We ran HSE06 on Sr6SiGeO2 in Imm2 (at 2 GPa) and found that its unit cell dimension a is 7.024 angstrom, its lattice parameter b is 9.951 angstrom, its c-axis lattice parameter is 7.068 angstrom, its density is 4.426 g/cm^3 and its average distance from each atom to its closest neighbor is 2.639 angstrom.